Calculated properties

Calculations on zinc blende AlN with In on 8.33% of the cation sites and Lu on 8.33% of the cation sites (stress-free, one quasi-random Al40In4Lu4N48 cell) with r2SCAN+rVV10 (remark: not checked against measurements) yield a relative energy with respect to the wurtzite phase of 51.2 meV per formula unit.

With HSE06 on r2SCAN+rVV10 geometries, we obtain for zb-GaN:Zn,W with Zn on 37.5% and W on 12.5% of cation sites (zero external stress, random alloy modelled by one Ga₂₄Zn₁₈W₆N₄₈ SQS) (remark: not checked against measurements; a structure has almost no gap, so the k-mesh may be too coarse) a relative energy with respect to the wurtzite phase of -54.1 meV per formula unit.

With HSE06 on r2SCAN+rVV10 geometries, we obtain for magnesium-doped cubic rocksalt AlN (12.5% of cation sites) with a compensating nitrogen deficiency of 4.17% of the N sites (zero external stress, random alloy modelled by one Al₄₂Mg₆N₄₆ SQS) (remark: the same calculation in r2SCAN+rVV10 missed its lab check) a relative energy with respect to the wurtzite phase of 196.8 meV per formula unit.

Calculations on Cd-doped layered hexagonal ZnS (25% of cation sites, layers held flat) (zero external stress, random alloy modelled by one Zn₃₆Cd₁₂S₄₈ SQS) with HSE06 on r2SCAN+rVV10 geometries (remark: not checked against measurements) yield a relative energy with respect to the wurtzite phase of 301.2 meV per formula unit.

Calculations on GaN with dual cation substitution by Be (12.5%) and Ge (12.5%) in the layered-hexagonal (h-BN-type) phase, layers held planar (zero external stress, random alloy modelled by one Ga₃₆Be₆Ge₆N₄₈ SQS) with DFT-PBEsol (remark: not checked against measurements) yield a relative energy with respect to the wurtzite phase of 435.2 meV per formula unit.

With HSE06 on r2SCAN+rVV10 geometries, we obtain for zinc blende Zn0.67Mg0.33O with Si on 4.17% of the cation sites and compensating vacancies on 4.17% of the cation sites (stress-free, one quasi-random Zn28Mg16Si2O48 cell) (remark: not checked against measurements) a relative energy with respect to the wurtzite phase of 46.3 meV per formula unit.

Calculations on zb-ZnO:Li,B with Li on 25% and B on 25% of cation sites (zero external stress, random alloy modelled by one Zn₂₄Li₁₂B₁₂O₄₈ SQS) with DFT-PBEsol (remark: not checked against measurements) yield a relative energy with respect to the wurtzite phase of 7.1 meV per formula unit.

Calculations on zb-AlN:Zn,W with Zn on 12.5% and W on 4.17% of cation sites (zero external stress, random alloy modelled by one Al₄₀Zn₆W₂N₄₈ SQS) with HSE06 on r2SCAN+rVV10 geometries (remark: not checked against measurements) yield a relative energy with respect to the wurtzite phase of 32.7 meV per formula unit.

With DFT (LDA), we obtain for zb-GaN:Zn,W with Zn on 12.5% and W on 4.17% of cation sites (zero external stress, random alloy modelled by one Ga₄₀Zn₆W₂N₄₈ SQS) (remark: not checked against measurements) a relative energy with respect to the wurtzite phase of 0.6 meV per formula unit.

Calculations on h-BN-like bulk Al₀.₆₇Sc₀.₃₃N (layers kept flat) with 2.08% cation-site Hf and 2.08% anion-site C substitution (zero external stress, random alloy modelled by one Al₃₁Sc₁₆HfCN₄₇ SQS) with DFT (LDA) (remark: not checked against measurements) yield a relative energy with respect to the wurtzite phase of 34.0 meV per formula unit.

Calculations on rock salt Al0.67Sc0.33N with Ca on 8.33% of the cation sites and Ti on 8.33% of the cation sites (stress-free, one quasi-random Al24Sc16Ti4Ca4N48 cell) with DFT (LDA) (remark: the same calculation in r2SCAN+rVV10 missed its lab check) yield a relative energy with respect to the wurtzite phase of -38.6 meV per formula unit.

Calculations on rock salt AlN with Be on 16.7% of the cation sites and Ge on 16.7% of the cation sites (stress-free, one quasi-random Al32Be8Ge8N48 cell) with DFT-r2SCAN (remark: the same calculation in r2SCAN+rVV10 missed its lab check) yield a relative energy with respect to the wurtzite phase of 531.9 meV per formula unit.